Computed values

amorphous In-Ga-Zn oxide (In:Ga:Zn = 2:1:3), O atom (bonded to 2 Ga and 1 Zn at 1.81 to 2.05 Å), defect-free, quenched sample 5
functional: HSE06 on r²SCAN geometries
remark: such values missed their lab check; a learned potential made the glass
¹⁷O C_Q: 4.68 MHz

hydroxylated monoclinic ZrO₂(-111), with 4.5 bridging OH per nm², reaction O-H* + (O)2Zr(NEtMe)2* → (O)3Zr(NEtMe)* + HNEtMe (later ligand exchange; following O-H* + Zr(NEtMe)4 → O-Zr(NEtMe)3* + HNEtMe and then O-H* + O-Zr(NEtMe)3* → (O)2Zr(NEtMe)2* + HNEtMe; the grafted Zr is bonded to four O of the surface), 1.33 nm² surface cell
functional: RPBE//r²SCAN+rVV10
remark: not checked against measurements; the initial surface has a lower form
reaction energy to separated products at the most favourable site found: -0.95 eV

a regular Si-N bond near the interface of nitrided SiO2 on Si(001), 1.5 Å into the amorphous SiO2 from interface 1, total charge 0, reaction: Si-N + NH3 → Si-NH2 + H-N
functional: HISS
remark: one path at one site in one model; not checked against measurements
energy barrier from the initial state to the transition state: 0.82 eV
activation energy of the reverse reaction: 0.35 eV
reaction energy, ΔE: 0.47 eV

F/Si(100) at a coverage of 5.1 nm⁻² (substrate initially bare with p(2×2) buckled dimers), recoil ejection of SiF from the surface, whole SiF group kicked along the outward surface normal, 3 Si–Si bonds to the surface, group's Si atom 1.51 Å below the topmost atom, 1.18 nm² cell, 0 K
functional: DFT (r2SCAN)
mean length of its Si–Si bonds with the surface prior to the kick: 2.37 Å
Si-F interatomic distance within the group, before the kick: 1.61 Å
initial net Bader charge of the group: -0.02 e

the reaction TaH(Cp)* → TaH* + (Cp)* on N-terminated ε-TaN(10-11)
functional: harmonic transition-state theory on RPBE//rev-vdW-DF2
remark: a much lower path may exist; only an estimate, as no saddle converged
log10 of the rate constant of the forward reaction in s⁻¹ at 200 °C: -11.5
log10 of the rate constant of the forward reaction in s⁻¹ at 300 °C: -7.2
log10 of the rate constant of the forward reaction in s⁻¹ at 400 °C: -4.2
common logarithm of the rate constant of the back reaction in s⁻¹ per site, at 300 °C and unit coverages: 8.9

IrCl3 adsorbed on Si-terminated IrSi(011) (axes b < a < c) precovered with 7.6 CH3 per nm², 1.57 nm² surface supercell
functional: rev-vdW-DF2
remark: the layer rearranges into a higher form than its reference, and a lower one may exist; it may split as it lands
q_Bader(ads): -1.80 e
change in surface work function after adsorption: 0.79 eV
top harmonic vibrational frequency of the adsorbed species: 300 cm⁻¹

In-Ga-O in the amorphous phase (In:Ga at. ratio 3:1), O atom (neighbours Ga at 1.96 Å (which has 4 O), Ga at 1.97 Å (4 O), In at 2.17 Å (4 O); 2.24 Å from the defect) at an O vacancy (charge +2; the missing O was bonded to 3 In and 1 Ga; nearest metals Ga at 2.0 Å, In at 2.3 Å, In at 2.7 Å, In at 2.8 Å and In at 3.1 Å), 1 eV broadening, energies calibrated against the measured ZnO peak
functional: r²SCAN with a full core hole
remark: not checked against measurements; a learned potential made the glass
O K-edge XAS peak cross-section (1st of 3 peaks): 1.16 Mb
cross section at the 2nd of 3 maxima in the O K-edge NEXAFS: 0.84 Mb
O K-edge NEXAFS cross section at the 3rd of 3 maxima: 0.46 Mb

gas-phase insertion WH2Cp2 + SiHCl → WH(SiH2Cl)Cp2
functional: ωB97M-V//ωB97X-D3(BJ)
Eckart tunneling correction factor for the highest transition state at 100 °C: 1
Eckart tunneling correction factor for the highest transition state at 200 °C: 1
Eckart tunneling correction factor for the highest transition state at 300 °C: 1
Eckart tunneling correction factor for the highest transition state at 400 °C: 1

amorphous InGaZnO4, Zn atom (bonded to 4 O; to 5 O without the defect; 2.36 Å from the defect) at an O vacancy (charge +2; the missing O was bonded to 1 In and 2 Zn; nearest metals Zn at 2.0 Å, In at 2.2 Å, Zn at 2.4 Å, Ga at 2.7 Å and Ga at 2.7 Å)
functional: LAK on r²SCAN geometries
remark: such values missed their lab check; a learned potential made the glass
electric quadrupole interaction constant C_Q(⁶⁷Zn): -13.7 MHz

4H-SiC (P63mc), Al on Si's site next to Mg on Si's site, 4H polytype, charge -1, spin 1, on the hexagonal site of Si and the quasi-cubic site of Si, about Cs symmetry, nucleus: Si with 4 C at 1.82 to 1.90 Å, 1.82 Å from the atom with the most spin, mean of 2 alike
functional: hybrid DFT (HSE06)
remark: the isotropic part lacks core polarization
Fermi-contact hyperfine coupling a for silicon-29: 14.7 MHz
b(²⁹Si) (A∥ = a + 2b): 0.30 MHz

hydroxylated m-HfO₂(-111) with 2.3 terminal and 2.3 bridging OH groups per nm², band of the wag of CH2 bonded to C and Si (mixed with the rock of CH3 bonded to C; one mode per cell) at the reacting site after the step O-H* + Si(nPr)Cl3 → O-Si(nPr)Cl2* + HCl, 1.3 nm² supercell
functional: r²SCAN+rVV10
remark: such values missed their lab check in r2SCAN+rVV10; the product may have lower forms
harmonic vibrational frequency: 1215 cm⁻¹
harmonic frequency with H replaced by D: 1000 cm⁻¹

Al₈SbAs₇ (F-43m), Mnᵢ, atomically ordered alloy
functional: r²SCAN with HSE06 band edges
remark: a lower state may be missing
highest stable charge q: 2 e
minimum stable charge q_min: 0.00 e

monoclinic gallium sesquioxide, Ca(Ga)-In(Ga), charge +1, spin 1, on the Ga site with 6 O at a mean 2.00 Å and the Ga site with 6 O at a mean 2.00 Å, about C1 symmetry, nucleus: In with 6 O at 2.07 to 2.22 Å, part of the defect, 3.76 Å from the atom with the most spin
functional: PBEsol on HSE06 geometries
remark: the isotropic part lacks core polarization
¹¹⁵In isotropic hyperfine constant: -4.75 MHz
¹¹⁵In dipolar hyperfine coupling T (A∥ = A_iso + 2T): 0.19 MHz

V_O + 2F defect close to the orthorhombic HfO₂(100)/amorphous SiO₂ interface, orthorhombic HfO₂ side, distance to interface 1 = 0.7 Å
functional: DFT (r2SCAN)
remark: one site in one model; a lower state of another sort isn't counted; includes a wider rearrangement of the stack; not checked against measurements
energy of the passivation reaction with F₂ molecules (negative if exothermic), Fermi energy at mid-gap of o-phase HfO₂: -7.95 eV
passivation reaction energy (negative if exothermic) from 2 HF, releasing H2 (Fermi level at mid-gap of orthorhombic HfO2): -2.32 eV

reactant complex of the gas-phase protolysis Cu(dmap)2 + (CH3)2NNH2 → Cu(CH3N(CH3)NH)(dmap) + Hdmap, doublet; Hdmap: 1-dimethylamino-2-propanol, dmap: 1-dimethylamino-2-propoxide
functional: PBE0-D3(BJ)//ωB97X-D3(BJ)
remark: not checked against measurements
enthalpy at 298 K with respect to the infinitely separated reactants: -45.9 kJ mol⁻¹

adsorbate-free GaAs(111)A in its (2×2) phase, reaction PH2C(CH3)3(g) → PHC(CH3)3* + H* (dissociative adsorption; PHC(CH3)3 goes to the Ga atom and H to the As atom) at two bonded surface atoms (bare Ga and bare As), surface cell area 1.66 nm²
functional: RPBE//r²SCAN+rVV10
remark: not checked against measurements
adsorption energy before reaction (negative if bound): -0.08 eV
energy change on going from the separated reactants to the product: 0.45 eV